Calculations on HfTa2Nb4N7 (Cm) (+1% biaxial strain in the (001) plane) with PET-MAD-S 1.6 (machine-learned potential) yield a strain-induced change in total energy of 3.110 meV/atom and a mean in-plane stress σ$_∥$ (positive = tensile) of 4.498 GPa.
Calculations on GaZn$_2$CuSe$_4$ (R3m) (+2% biaxial strain in the (0001) plane, other dimensions held) with MACE-MPA-0 (machine-learned potential) yield a strain-induced change in total energy of 6.623 meV/atom and a mean in-plane stress σ$_∥$ (positive = tensile) of 2.138 GPa.
With PET-MAD-S 1.6 (machine-learned potential), we obtain for PbFCl-type SrFCl (-1.2% biaxial strain in the (001) plane) a strain-induced change in total energy of 1.328 meV/atom and a mean in-plane stress σ$_∥$ (positive = tensile) of -0.905 GPa.
With SevenNet-0 (machine-learned potential), we obtain for ordered Na$_{0.5}$Li$_{0.5}$NbO$_3$ (R3) (+1.5% uniaxial strain along [0001]) a strain-induced change in total energy of 1.136 meV/atom and a uniaxial stress (tension positive) of 2.053 GPa.
With PET-OMat-S (machine-learned potential), we obtain for NbTi$_3$N$_4$ (R$\bar{3}$m) (+1.5% biaxial strain in the (0001) plane) a strain-induced change in total energy of 5.491 meV/atom and a mean in-plane stress σ$_∥$ (positive = tensile) of 5.720 GPa.
Calculations on ordered In$_{1.5}$Ga$_{0.5}$O$_3$ (R3) (-0.75% biaxial strain in the (0001) plane) with DFT (PBEsol) yield a strain-induced change in total energy of 1.639 meV/atom and a mean in-plane stress σ$_∥$ (positive = tensile) of -2.615 GPa.
With SevenNet-0 (machine-learned potential), we obtain for 15R-ZnS (R3m) (-0.5% uniaxial strain along [1-100]) a strain-induced change in total energy of 0.137 meV/atom and a uniaxial stress (tension positive) of -0.429 GPa.
With rigid-ion Morse (force field), we obtain for TiSnBa$_2$O$_6$ (Fm$\bar{3}$m) (-1% uniaxial strain along [110]) a strain-induced change in total energy of 1.015 meV/atom and a uniaxial stress (tension positive) of -2.432 GPa.
With DFT (PBE), we obtain for a 2D form of GeSb$_2$SeTe$_3$ (+2.4% uniaxial strain in its plane, at right angles to a shortest lattice vector) a strain-induced change in total energy of 2.901 meV/atom and a uniaxial stress as force per unit width (positive for tension) of 1.770 N/m.
Calculations on SnSiGe2 (C2/m) (+2% biaxial strain in the (001) plane, other dimensions held) with PET-OMat-S (machine-learned potential) yield a strain-induced change in total energy of 8.141 meV/atom and a mean in-plane stress σ$_∥$ (positive = tensile) of 2.410 GPa.
Calculations on CuAu-ordered InGaSb2 (P-4m2) (+1.6% uniaxial strain along [100]) with DFT (PBEsol) yield a strain-induced change in total energy of 1.484 meV/atom and a uniaxial stress (tension positive) of 0.994 GPa.
Calculations on GeSe$_2$ (Fdd2) (+1.5% biaxial strain in the (001) plane) with SevenNet-0 (machine-learned potential) (remark: doubtful: it relaxed to a cell whose proportions differ from the given one's by over 8%) yield a strain-induced change in total energy of 0.729 meV/atom and a mean in-plane stress σ$_∥$ (positive = tensile) of 0.213 GPa.
Calculations on spinel ZnCr2S4 (Fd-3m) (-0.5% uniaxial strain along [001]) with PET-OMat-S (machine-learned potential) yield a strain-induced change in total energy of 0.100 meV/atom and a uniaxial stress (tension positive) of -0.349 GPa.
With MACE-MPA-0 (machine-learned potential), we obtain for PdSr$_2$O$_3$ (Immm) (+1.5% biaxial strain in the (100) plane, other dimensions held) a strain-induced change in total energy of 5.801 meV/atom and a mean in-plane stress σ$_∥$ (positive = tensile) of 3.808 GPa.
Calculations on Al$_2$GaAs$_3$ (P3m1) (+2.4% biaxial strain in the (0001) plane) with DFT (PBEsol) yield a strain-induced change in total energy of 12.39 meV/atom and a mean in-plane stress σ$_∥$ (positive = tensile) of 3.505 GPa.
With DFT (PBEsol), we obtain for cubic diamond (C) (-1% biaxial strain in the (001) plane) a strain-induced change in total energy of 4.332 meV/atom and a mean in-plane stress σ$_∥$ (positive = tensile) of -12.17 GPa.
Calculations on Pt$_2$CoFe$_9$ (P2/m) (+1.2% shear strain between [001] and [010]) with PET-OMat-S (machine-learned potential) yield a strain-induced change in total energy of 0.505 meV/atom and a shear stress τ of 1.062 GPa.
Calculations on a 2D form of Bi$_2$S$_3$ (-2% biaxial strain in its plane) with PET-OMat-S (machine-learned potential) yield a strain-induced change in total energy of 3.515 meV/atom and an average in-plane stress σ$_{2D}$ (+ tensile, − compressive) of -0.686 N/m.
With rigid-ion Morse (force field), we obtain for ordered Sn$_{0.5}$Ge$_{0.5}$O$_2$ (Cmmm) (+3% biaxial strain in the (001) plane) a strain-induced change in total energy of 26.26 meV/atom and a mean in-plane stress σ$_∥$ (positive = tensile) of 12.45 GPa.
Calculations on ordered Hf$_{0.25}$Zr$_{0.5}$Ti$_{0.25}$Si$_2$ (Cm) (+4.5% shear strain between [001] and [010]) with PET-MAD-S 1.6 (machine-learned potential) yield a strain-induced change in total energy of 10.82 meV/atom and a shear stress τ of 4.838 GPa.
With PBE+D3(BJ), we obtain for 1T-HfS2 (P-3m1) (+1.6% biaxial strain in the (0001) plane) a strain-induced change in total energy of 5.454 meV/atom and a mean in-plane stress σ$_∥$ (positive = tensile) of 2.573 GPa.
Calculations on AuCdP$_3$ (C2/m) (-3% biaxial strain in the (010) plane) with PBE+D3(BJ) (remark: doubtful: it includes the strain energy of another functional's geometry) yield a strain-induced change in total energy of 15.52 meV/atom.
Calculations on HfTi2Nb2N5 (R3m) (+2% uniaxial strain along [0001]) with MACE-MPA-0 (machine-learned potential) yield a strain-induced change in total energy of 2.733 meV/atom and a uniaxial stress (tension positive) of 4.201 GPa.
Calculations on ordered Ge$_{0.125}$Si$_{0.875}$ (R3m) (-2% biaxial strain in the (0001) plane) with GFN1-xTB (tight binding) yield a strain-induced change in total energy of 10.25 meV/atom and a mean in-plane stress σ$_∥$ (positive = tensile) of -3.805 GPa.